First-principles data

Q: What does HSE06 give for V_O in amorphous In-Ga-Zn-O (In:Ga:Zn = 2:1:1 at. ratio) (n = 32 electron-trap sites, EF = E_CBM) (remark: a learned potential made the glass; not checked against measurements)?
A: The fraction of sites for which q = +2 is the stable charge state is 78 % and the fraction of sites for which q = 0 is the stable charge state is 22 %.